First-principles data

Formula & Method & Remark & Formation energy of the defect [eV] \\
\hline
four-coordinate F with Ti and Mg neighbors in Y$_{2}$O$_{3}$ (Δμ(O) = −4 eV) & our DFT code (r²SCAN, Freysoldt) & Fermi level 2 eV below the conduction edge & -0.796 \\
ZrO$_{2}$:Sc with a 3-fold V$_{O}$ beside the dopant (Δμ(O) = −3.5 eV) & VASP (HSE06 single points, Freysoldt) & Fermi level 2 eV below the conduction edge & 1.51 \\
fourfold F beside Sn and Mg in polar HfO2 at Δμ(O) = −3 eV & VASP (HSE06 single points, Freysoldt) & Fermi level 2 eV below the conduction edge & 0.00793 \\